Computed values

When a (100) slab of AsLiMg (space group P4/nmm) (9.8 Å film) is calculated with GGA-PBEsol, the workfunction is 3.76 eV.

When the (11-20) surface of PdNi (space group P-6m2) (9.3 Å film) is calculated with GGA-PBEsol, the workfunction is 4.75 eV.

When the (010) surface of NaLiTi2O4 (space group C2/m) (7.3 Å film) is calculated with GGA-PBEsol, the workfunction is 2.14 eV.

We ran GGA-PBEsol on the (001) surface of MnFeAl2Sn2 (space group P-4m2) (12.0 Å film) and found that its workfunction is 4.56 eV.

We ran GGA-PBE on a (11-20) slab of C2SiW (space group P3m1) (4.7 Å film) and found that its workfunction is 4.42 eV.

We ran GGA-PBE on a (100) slab of C16 Al2Cu (12.1 Å film) and found that its workfunction is 4.37 eV.

When the (001) surface of Zr2AlN3 (space group I4/mmm) (13.3 Å film) is calculated with GGA-PBEsol, the workfunction is 2.37 eV.

When a two-dimensional structure of S3SeSnV (space group Cm) (1 layer) is calculated with PBE+D3(BJ), the workfunction is 5.59 eV.

When a (100) slab of Al3Ni2Pt (space group Cmmm) (4.1 Å film) is calculated with GGA-PBEsol, the workfunction is 4.88 eV.

When a (110) slab of ordered Hf0.5Zr0.5N (space group P4/mmm) (4.5 Å film) is calculated with GGA-PBEsol, the workfunction is 2.83 eV.

We ran RPBE+U on a (001) slab of CuO3Sr2 (space group Immm) (19.0 Å film) and found that its workfunction is 2.27 eV.

We ran GGA-PBE on a (10-11) slab of IrPd (space group R-3m) (9.4 Å film) and found that its workfunction is 5.11 eV.